formula  symmetry  system  theory  result
BC$_{2}$N (110) surface  P222$_{1}$  t$_{film}$ = 5.1 Å  HSE06@PBE  E$_{vac}$ − E$_{VBM}$ 6.31 eV
Li4Zn4SbP3  P-43m  -  PBEsol  electron band mass 0.12 m_0
beta-RuP4  P-1  (001) surface, 18.5 Å film  LDA  surface energy γ 1.87 J/m^2
ordered Mg$_{0.5}$Zn$_{0.5}$O  P3m1  neutral Zn vacancy defect (Vac$_\text{Zn}$), vs. pure elements, 36 atoms/cell  PET-OMat-S+D3(BJ) (machine-learned potential)  formation enthalpy 5.81 eV